DFT results

formula, space group, functional, DD-r2SCANH minimum direct gap minus fundamental gap [eV]
CuAl5Se8, F-43m, DD-r²SCANH with spin-orbit coupling, 0.00